Computed values

With PBEsol, we obtain for RhTi<sub>4</sub>N<sub>2</sub> (I4/mmm) a net spin moment of 0.00 μ_B/atom.
Calculations on Pt3AuIn7Sn (R3m) with r²SCAN+rVV10 yield a net spin moment of 0.00 μ_B/atom.
With rev-vdW-DF2, we obtain for Hf<sub>2</sub>MgN<sub>2</sub>S<sub>2</sub> (R-3m) a net spin moment of 0.00 μ_B/atom.
With rev-vdW-DF2, we obtain for SF<sub>7</sub>B (Pnma) a net spin moment of 0.00 μ_B/atom.